Computed values

Measurements on PbBr2 (PbCl2 type, Pnma) find a formation enthalpy of -0.957 eV/atom (298 K). Calculations on PbBr2 (Fm-3m) with r2SCAN yield an E_f of -1.03 eV atom⁻¹.
With HSEsol, we obtain for NaMoSe2 (P-1) a calculated energy gap of 1.18 eV.
With r2SCAN, we obtain for CaLaNi10 (No. 115) an atomic volume of 13.6 Å³/atom.
Calculations on ZrCuAl2 (No. 166) with PBEsol yield a volumetric mass density of 5.49 g/cm³ and a DOS at EF of 0.27 per eV per atom.
Calculations on Yb2Al3Si3 (No. 38) with r2SCAN yield an atomic volume of 18.8 Å³/atom.
With r2SCAN, we obtain for SrPd2Tl2 (No. 139) an E_f of -0.41 eV atom⁻¹.
Calculations on Sr7Mn2O11 (No. 139) with r2SCAN+U yield a highest magnetic moment on any atom of 2.51 μB, a magnetisation μ0M of 0.00 T and a ferromagnetic stabilization energy relative to the lowest competing magnetic order of -76 meV per magnetic atom.
With PBE, we obtain for CsGaCl4 (No. 68) a net magnetic moment μ of 0.00 Bohr magnetons per atom.